1. YB (space group No. 166): r²SCAN+D4 interlayer sliding barrier 1.83 meV/Å², sliding energy barrier (higher value if there are two interlayer gaps) 1.83 meV/Å²